First-principles data

According to DFT (r2SCAN), tetragonal Cd₂OS [#122] has a high-frequency dielectric constant ε∞ (r2SCAN) of 6.09.
At the r2SCAN+rVV10 level, a (001)-oriented surface of monoclinic AgCuSnTe₃ (silver copper tin telluride) [#11] shows a specific surface energy of 0.3 J m-2.
At the DFT (r2SCAN) level, double perovskite Mn₂FeReO₆ shows a mean atomic volume of 10 Å³/atom.
According to DFT (r2SCAN), a (010)-oriented surface of orthorhombic La₃InTe₆ (lanthanum indium telluride) [#58] has a specific surface energy of 0.5 J m-2.
According to hybrid DFT (HSE06), orthorhombic CaGeO₃ [#63] has a calculated band gap of 4.5 eV.
According to an estimate of Ce³⁺'s light (r2SCAN+U ΔSCF and a learned potential's force constants), rhombohedral RbLuO₂ (rubidium lutetium oxide) [#166] has a Ce(III) luminescence Stokes shift (est.) of 0.32 eV and a predicted full width at half maximum of each of the two Ce³⁺ emission sub-bands at 300 K of 245 meV.
According to DFT (r2SCAN), monoclinic Cu₂HfSe₃ (copper hafnium selenide) [#12] has a ΔE for the lowest-energy site swap of two unlike atoms of 1.59 eV.
According to G₀W₀@r2SCAN, tetragonal GeTe₂ [#122] (start: r²SCAN) has a minimum direct gap from r²SCAN-based G₀W₀ of 1.72 eV and an energy of the minimum direct gap above Eg in r²SCAN-based G₀W₀ of 0.76 eV.